With optPBE-vdW, we obtain for the (100) surface of BaMn2C2 (I4/mmm) (8.9 Å film) a net spin moment of 0.4 μ_B/atom.